Calculated properties

Au2Ag (Pnma) by MACE-MPA-0 (machine-learned potential) -> formation energy -0.05 eV/atom
MgS2 (Pa-3) by DFT (PBEsol) -> calculated smallest direct gap 2.444 eV
Ba2Sr6Ca (C2/m), (100) facet, 18.7 Å thick film by DFT (PBEsol) -> density of states within about 0.2 eV of the Fermi level 1.579 states/eV per atom
CsBF4 (Pnma), (010) facet, 8.7 Å thick film by DFT-LDA (remark: doubtful: it includes the strain energy of another functional's geometry) -> surface energy 0.22 J/m2